First-principles data

At the DFT-PBEsol level, a neutral Cu-on-Ru antisite in RuCuAl4 in P4/mmm (24-atom cell, from the pure elements) shows a formation energy of 1.5 eV.

At the DFT-PBEsol level, the neutral Si vacancy (V_{Si}) (site 2 of 4) in TaTiSi₄ in Amm2 (supercell size: 30 atoms, reference: pure elements) shows a formation energy of -0.2 eV.

According to RPBE, the neutral Se vacancy (V_{Se}) in a sheet of Mo₃Se₂S₄ (supercell size: 36 atoms, reference: pure elements) (remark: doubtful: it includes the strain energy of another functional's geometry) has a formation energy of 2.1 eV.

At the PET-OMat-S+D3(BJ) (machine-learned potential) level, a neutral Sn-on-S antisite (Sn_{S}) (site 3 of 3) in SnHf₂S₆ in P3̄m1 (supercell size: 36 atoms, reference: pure elements) shows a formation energy of 3.8 eV.

According to DFT-PBE, the neutral Al vacancy (V_{Al}) in AlPd₄RuI₂ in I4/mmm (supercell size: 32 atoms, reference: pure elements) (remark: doubtful: it includes the strain energy of another functional's geometry) has a formation energy of 4.1 eV.

According to PBE+D3(BJ), the neutral Ge self-interstitial (Geᵢ) in ordered Ge₀.₁₂₅Sn₀.₈₇₅ in P4̄3m (32-atom cell, Sn-rich growth conditions) (remark: doubtful) has a formation energy of 1.6 eV.

According to DFT-PBE, the neutral Sn vacancy (V_{Sn}) in stannite copper cadmium tin selenide (supercell size: 32 atoms, reference: pure elements) (remark: doubtful: it includes the strain energy of another functional's geometry) has a formation energy of 1.9 eV.

At the DFT (r2SCAN) level, a neutral Pt-on-Cu antisite (Pt_{Cu}) (next to 8 Cu and 4 Pt) in Cu₄Pt in Immm (35-atom cell, Cu-rich growth conditions) (remark: doubtful: it includes the strain energy of another functional's geometry) shows a formation energy of 0.4 eV.